formula & system & theory & remark & reaction energy (from the separated reactants to the adsorbed products) [eV] & reaction energy (from the separated reactants to the separated products) [eV] & desorption energy of the gaseous product [eV] \\
\hline
a-HfO$_2$ (6.7 OH/nm²) & reaction O-H* + Si3H8 → O-SiH2(SiH3)* + SiH4, supercell area of 1.19 nm² & ωB97M-V//r²SCAN+rVV10 & not checked against measurements; one patch of a glass that a learned potential made & -1.72 & -1.18 & 0.53 \\